Calculated properties

r2SCAN gives InGaTeSe [Ima2] (+1% axial strain in the [100] direction) a maximum first-shell bond length around indium of 3.599 Å and a mean transverse normal strain of -0.266 %.
PBE predicts that a freestanding sheet of MoS$_3$ has a computed minimum vertical band gap of 1.351 eV.